First-principles data

Formula & Space group & Case & Method & Remark & Result \\
\hline
hexagonal Al$_3$MnZr$_3$Si$_2$ (10-10) & P-62m & d$_{slab}$ = 22.7 Å & SevenNet-l3i5 (machine-learned potential) & - & specific surface energy 1.8 J/m2 \\
hexagonal Ni$_3$Co$_4$ (0001) & P6$_3$/m & d$_{slab}$ = 5.9 Å & PET-OMat-S (machine-learned potential) & - & specific surface energy 2.1 J/m2 \\
tetragonal Co$_{14}$FeGe & P4/mmm & - & DFT (PBEsol) & - & D(E) averaged from about 0.4 eV below to about 0.4 eV above E$_F$ 1.224 states/eV per atom; DOS spin polarization near E$_F$ -49.82 %; largest on-site spin moment 2.437 μB \\
tetragonal Cu$_2$Pt$_9$Ta & P4/mmm & Ta-site Mo, on 1 of 4 sublattice sites & rev-vdW-DF2 & doubtful: it includes the strain energy of another functional's geometry & substitutional energy 2.0 eV \\
tetragonal InZn$_2$Sc$_3$ & P4/mmm & - & HSE06 hybrid DFT & - & D(E) averaged from about 0.4 eV below to about 0.4 eV above E$_F$ 0.497 states/eV per atom \\
orthorhombic CuY$_2$Mg$_2$ (100) & Ibam & d$_{slab}$ = 9.5 Å & HSE06 hybrid DFT & doubtful: it includes the strain energy of another functional's geometry & specific surface energy 1.1 J/m2 \\
trigonal BiSn$_4$In$_4$Sb$_3$ & P3m1 & - & MACE-MPA-0 (machine-learned potential) & - & mean atomic volume 30 Å^3/atom \\
monoclinic ordered FrBr$_{0.4}$I$_{0.6}$ & C2/m & - & r2SCAN meta-GGA & - & calculated band gap 4.0 eV \\
CsFeMo2O8 & P-3m1 & neutral Mo vacancy, 36-atom cell & DFT (PBEsol) & not the ground state & largest on-site spin moment 3.799 μB \\
BaSr15 & P4/mmm & neutral Sr vacancy (site 6 of 7), 32-atom cell, Sr-rich & r2SCAN meta-GGA & - & E$_f$ 1.1 eV \\
Cd2B2O5 & P-1 & Zn substituting for B (site 1 of 2), 1 in 8 & r2SCAN meta-GGA & - & substitutional energy 5.5 eV \\
rhombohedral Ni$_2$Pt$_2$Co (11-20) & R3m & d$_{slab}$ = 9.2 Å & DFT (PBEsol) & - & D(E) averaged from about 0.2 eV below to about 0.2 eV above E$_F$ 1.468 states/eV per atom; DOS spin polarization near E$_F$ -56.04 %; largest on-site spin moment 2.034 μB \\
rhombohedral ordered YSc$_{0.5}$In$_{0.5}$N$_2$ & R3m & In-site Al, on 1 of 4 sublattice sites & r2SCAN meta-GGA & - & lattice parameter a 3.351 angstrom; lattice constant c 32.29 angstrom; avg. dopant–NN distance (6 neighbors) 2.227 angstrom; per-atom volume change ΔV/V$_0$ -1.968 % \\
tetragonal RhIrLaSb$_2$ & P4/nmm & neutral antisite Sb on the Rh sublattice, relative to the pure elements, supercell of 30 atoms & DFT (PBEsol) & - & E$_f$ 1.3 eV \\
orthorhombic EuI$_2$ (001) & Pnma & d$_{slab}$ = 8.2 Å & HISS & - & largest on-site spin moment 6.975 μB \\
Rb3As2 & C2/c & neutral Rb vacancy (14-fold site), 30-atom cell & HISS & - & D(E) averaged from about 0.4 eV below to about 0.4 eV above E$_F$ 0.814 states/eV per atom \\